Simulation summary

PbTiCl3I3, sheet, +1.6% biaxial strain in its plane / WC / ΔE vs. the undeformed cell: 0.981 meV per atom / mean normal membrane stress (tension positive): 0.175 N/m
rock-salt MgSe [Fm-3m], ε_[110] = +1.5%, uniaxial / DFT-r2SCAN / ΔE vs. the undeformed cell: 1.591 meV per atom / applied uniaxial stress (σ > 0 for tension): 1.641 GPa
CaPbTi2O6 [P4mm], ε_[110] = +0.75%, uniaxial / MACE-MPA-0 (machine-learned potential) / ΔE vs. the undeformed cell: 0.271 meV per atom / applied uniaxial stress (σ > 0 for tension): 0.857 GPa
ZrTi3Si4 [P21/m], +2.25% uniaxial strain along [010] / PET-MAD-S 1.6 (machine-learned potential) / ΔE vs. the undeformed cell: 4.646 meV per atom / applied uniaxial stress (σ > 0 for tension): 4.072 GPa
TiN, ε_[110] = -0.75%, uniaxial / GFN1-xTB (tight binding) / ΔE vs. the undeformed cell: 0.389 meV per atom / applied uniaxial stress (σ > 0 for tension): -2.075 GPa
In3Ga2AlN6 [P3m1], ε_[11-20] = +3%, uniaxial / GFN1-xTB (tight binding) / ΔE vs. the undeformed cell: 3.919 meV per atom / applied uniaxial stress (σ > 0 for tension): 2.929 GPa
beta-Zn2V2O7 [C2/m], -2.4% uniaxial strain along [100] / DFT (LDA) / ΔE vs. the undeformed cell: 2.587 meV per atom / applied uniaxial stress (σ > 0 for tension): -3.130 GPa
GeBi2Sb2Te7 [P-3m1], -3.6% biaxial strain parallel to (0001), zero out-of-plane strain / DFT (LDA) / ΔE vs. the undeformed cell: 30.50 meV per atom / ⟨σ∥⟩ (tension positive): -4.770 GPa
GeSe, isolated sheet, uniaxial Δa/a0 = +0.75%, with a the shortest lattice vector / PET-OMat-S (machine-learned potential) / ΔE vs. the undeformed cell: 0.221 meV per atom / uniaxial stress (tension positive): 0.182 N/m
TaTe4 [P4/mcc], under biaxial strain of -2.4% in the (001) plane / PET-MAD-S 1.6 (machine-learned potential) / ΔE vs. the undeformed cell: 9.356 meV per atom / ⟨σ∥⟩ (tension positive): -2.189 GPa
WS2, isolated sheet, uniaxial Δa/a0 = +4.5%, with a the shortest lattice vector / DFT-PBE / ΔE vs. the undeformed cell: 22.08 meV per atom / uniaxial stress (tension positive): 5.151 N/m
ordered W0.75Mo0.25TiSi2 [Pm], under biaxial strain of +0.8% in the (010) plane / SevenNet-l3i5 (machine-learned potential) / ΔE vs. the undeformed cell: 1.398 meV per atom / ⟨σ∥⟩ (tension positive): 1.877 GPa
Hf5Nb3C8 [P4/mmm], +1.5% biaxial strain parallel to (100), zero out-of-plane strain / DFT-PBEsol (remark: doubtful) / ΔE vs. the undeformed cell: 10.64 meV per atom
ordered CsCl0.5Br0.5 [P4/mmm], +3.6% biaxial strain parallel to (001), zero out-of-plane strain / PET-OMAD-S (machine-learned potential) / ΔE vs. the undeformed cell: 10.85 meV per atom / ⟨σ∥⟩ (tension positive): 1.243 GPa
Ni4Ag3In3 [P2/m], +2.25% biaxial strain in the (100) plane, other dimensions held / MACE-MPA-0 (machine-learned potential) / ΔE vs. the undeformed cell: 10.29 meV per atom / ⟨σ∥⟩ (tension positive): 3.952 GPa
GeBiSbTe4 [R3m], +1.6% uniaxial strain along [1-100], other dimensions held / rev-vdW-DF2 / ΔE vs. the undeformed cell: 1.623 meV per atom / applied uniaxial stress (σ > 0 for tension): 1.189 GPa